Calculated properties

Formula, Space group, System, Functional, V/N [Å3/atom]
Mn2Ir3Cu3, #115, under 15 GPa, DFT (PBE), 12.4